r2SCAN meta-GGA gives Ti2TaSi2 (P4/mbm) a cell volume per atom of 15.2 Å³ per atom.
r2SCAN meta-GGA gives intermetallic Sr<sub>2</sub>Pt<sub>4</sub>AgGa<sub>3</sub> (P-4m2, no. 115) a cell volume per atom of 19.9 Å³ per atom.